DFT results

crystal & space group & system & functional & remark & surface energy per unit area [J/m2] \\
\hline
RhCoCu2Al6 & P3m1 & (11-20) surface, 4.1 Å film & vdW-DF & doubtful: it includes the strain energy of another functional's geometry & 1.40 \\
(100) TiCo2NiSi2 surface & Pmn21, orthorhombic & slab thickness = 3.6 Å & DFT (PBEsol) & - & 2.30 \\
(11-20) ZrAuGa surface & P63mc, hexagonal & slab thickness = 4.4 Å & optPBE-vdW & doubtful: it includes the strain energy of another functional's geometry & 1.41 \\
(100) YRhBi2 surface & P4/nmm, tetragonal & slab thickness = 11.3 Å & HSE06 hybrid DFT & doubtful: it includes the strain energy of another functional's geometry & 0.66 \\